## glassy In2O3, O atom (bonded to 3 In at 2.08 to 2.10 Å), defect-free, quenched sample 1
LAK on r2SCAN geometries results
remark: such values missed their lab check; a learned potential made the glass
¹⁷O C_Q: -2.04 MHz

## Si(001)-2×1 surface without adsorbates, band of the bend of SiH bonded to C and two Si (the 3rd highest in wavenumber of 3 such; one mode per cell) at the reacting site after the step Si2H6(g) → Si2H5* + H* (at the two atoms of one dimer (bare Si and bare C)), 2.4 nm² cell
rev-vdW-DF2 results
remark: not checked against measurements; the product may have lower forms
absolute IR intensity A per cell (E-field perpendicular to the surface): 0.0 km/mol

## t-HfO2 (P42/nmc), clamped to the polar phase's (001) plane at +1% biaxial strain, in its own lowest orientation
LDA results
remark: the same calculation in r2SCAN+rVV10 missed its lab check
total energy difference with respect to the Pca2_1 ferroelectric film: 82.0 meV per formula unit

## magnesium oxide, Mn-for-Mg substitution (Mn_Mg), neutral, 5 unpaired electrons
PBEsol (partly with r2SCAN force constants) + T-matrix and Boltzmann transport results
remark: the same calculation in r2SCAN missed its lab check; leaves out scattering by the defect's spin or reorientation
defect concentration giving ΔκL/κL,0 = −10% at 300 K: 5.6e+19 per cm³

## clean tungsten (110) surface, reaction MoCl5 → MoCl4* + Cl* at a full inhibitor layer of butyltrihydroxysilane (bound by Si(nBu)(OH)3 → SiC4H11O3* + ½ H2; 5.4 per nm²), 1.48 nm² cell, gas at 10 Pa
transition-state theory on optB88-vdW//r2SCAN+rVV10 results
remark: not checked against measurements; each molecule is taken to wait as the bound ion; from a constrained structure, not a true saddle; the adsorbed precursor is ionized, so this holds only at about one per cell; the final products' energy is unknown; the inhibitors move aside, over an unknown barrier; with estimated vibrations
log10(r_net / s⁻¹) per site at 250 °C, competing reactions neglected: -44.8
log10(r_net / s⁻¹) per site at 400 °C, competing reactions neglected: -32.7
log10(r_net / s⁻¹) per site at 550 °C, competing reactions neglected: -26.9

## bare W(110) versus amorphous Si3N4 with 4.3 NH2 and 4.3 NH per nm², initial uptake of Mo(CO)6 after the inhibitor acetylacetone (enol) (100 Pa; a layer with a one-molecule gap in each cell wherever it stays), precursor at 10 Pa
transition-state theory on r2SCAN+rVV10 (no better than guessing on published processes) results
remark: this method missed its lab check on sticking probabilities; first steps on ideal surfaces, not a film's selectivity; one patch of a glass that a learned potential made; the slab has a lower form; this approach missed its lab check on selectivity; uptake on W(110) may be too high
log10 of the ratio of the uptake rate on W(110) to that on Si3N4 at 150 °C: 11.8
log10 of the ratio of the uptake rate on W(110) to that on Si3N4 at 250 °C: 10.3
log10 of the ratio of the uptake rate on W(110) to that on Si3N4 at 350 °C: 9.3

## LiPtGa2 (Fm-3m), r2SCAN structure
HSE06 results
average Fermi velocity: 13.2 ×10⁵ m/s

## SiCl adsorbed on the Si/Ti-terminated Ti5Si3(0001) surface
optB88-vdW//rev-vdW-DF2 results
remark: the same calculation in rev-vdW-DF2 missed its lab check; the program warned about an electronic state
reaction energy to form it from the gases SiH4, HCl and H2: -1.76 eV

## fcc Al(111) with surface roughness modeled by 0.75 monolayer of extra Al atoms at randomly chosen lattice positions, mean of 2 samples, 111 Å² surface cell
r2SCAN + Boltzmann transport results
remark: this method missed its lab check
degree of diffuse electron scattering, 1 - p (0 when purely specular): 0.889
(ρ_film − ρ0)·t/2 for a thick film with two identical surfaces: 8.42 μΩ cm nm

## amorphous In-Zn mixed oxide with a molar In-to-Zn ratio of 1:3, Zn atom (bonded to 4 O; 3.25 Å from the defect) at interstitial H (charge -1; as H on metal; nearest metals Zn at 1.7 Å, In at 1.9 Å, Zn at 2.6 Å, Zn at 2.8 Å and Zn at 3.2 Å)
r2SCAN results
remark: such values missed their lab check; a learned potential made the glass; usually not the lowest form at this charge
⁶⁷Zn quadrupolar coupling constant C_Q: -18.3 MHz
ηQ: 0.67

## the reaction Ta(HBr)(NH2)Br4* → Ta(NH2)Br4* + HBr* on N-terminated ε-TaN(10-11)
harmonic transition-state theory on r2SCAN+rVV10//rev-vdW-DF2 results
remark: the same calculation in rev-vdW-DF2 missed its lab check on barriers; only an estimate, as no saddle converged; a reactant or product has no intact minimum; further bonds break past the saddle
log10 of the rate constant of the forward reaction in s⁻¹ at 200 °C: 12.4
log10 of the rate constant of the forward reaction in s⁻¹ at 300 °C: 12.4
log10 of the rate constant of the forward reaction in s⁻¹ at 400 °C: 12.4

## insertion AlCl3(g) + SiCl2(g) → Al(SiCl3)Cl2(g)
collision-limit rate theory on CCSD(T)//ωB97X-D3(BJ) results
remark: the same calculation in ωB97M-V missed its lab check on rates; no saddle was found, and the real rate may be far lower; may be far slower at low pressure
log10 of an upper limit on the rate constant (cm³ molecule⁻¹ s⁻¹) at 100 °C in the high-pressure limit: -9.5
log10 of an upper limit on the rate constant (cm³ molecule⁻¹ s⁻¹) at 200 °C in the high-pressure limit: -9.5
log10 of an upper limit on the rate constant (cm³ molecule⁻¹ s⁻¹) at 300 °C in the high-pressure limit: -9.4
log10 of an upper limit on the rate constant (cm³ molecule⁻¹ s⁻¹) at 400 °C in the high-pressure limit: -9.4